Simulation summary

rev-vdW-DF2 gives H$_{2}$ on Ru(0001) + 1.9 Me-amd/nm² precoverage (1.59 nm² cell, Me-amd: N,N'-dimethylacetamidinate) (remark: this method missed its lab check on clean surfaces; it may split as it lands; the clean surface's cell may differ in width) a change in adsorption energy from the clean surface (positive if weaker) of 0.04 eV.
rev-vdW-DF2 gives MoO$_{2}$F$_{2}$ on NH/Mo(110) at a precoverage of 10.7 NH/nm² (A = 1.12 nm²) (remark: this method missed its lab check on clean surfaces; the layer rearranges into a higher form than its reference, and a lower one may exist; it may split as it lands) a change in adsorption energy from the clean surface (positive if weaker) of 1.32 eV.